CdS (F-43m, No. 216), cleavage along the (111) plane, cleaved between atomic layers 2.54 Å apart, one surface Cd-terminated and the other S-terminated by r²SCAN+rVV10 on r²SCAN geometries (remark: not checked against measurements) -> peak traction (in rigid separation, estimated at r2SCAN's peak opening) 13.3 GPa